Crystal	Space group	Method	Result
Ba3Pd2Sn7	No. 65	DFT-r2SCAN	Vzz at the Pd nucleus -2.46 ×10²¹ V/m²; EFG asymmetry (Pd) 0.14; Pd quadrupolar coupling magnitude 39.2 MHz; position of the highest-frequency peak in the palladium NQR spectrum 11.7 MHz
ScMn2Ge2	No. 139	DFT-r2SCAN	Vzz at the Sc nucleus -1.19 ×10²¹ V/m²; EFG asymmetry (Sc) 0.40; Sc quadrupolar coupling magnitude 6.34 MHz; position of the highest-frequency peak in the scandium NQR spectrum 1.34 MHz; Vzz at the Mn nucleus 1.49 ×10²¹ V/m²; EFG asymmetry (Mn) 0.34
SnSi2O6	No. 15	DFT-r2SCAN	Vzz at the Sn nucleus -4.86 ×10²¹ V/m²; EFG asymmetry (Sn) 0.77; Vzz at the Si nucleus 2.84 ×10²¹ V/m²; EFG asymmetry (Si) 0.46
Ba2CdGa7	P-4m2	DFT-r2SCAN	Vzz at the Ba nucleus 4.15 ×10²¹ V/m²; EFG asymmetry (Ba) 0.61; Ba quadrupolar coupling magnitude 23.7 MHz; position of the highest-frequency peak in the barium NQR spectrum 12.5 MHz; Vzz at the Cd nucleus -7.79 ×10²¹ V/m²; EFG asymmetry (Cd) 0.00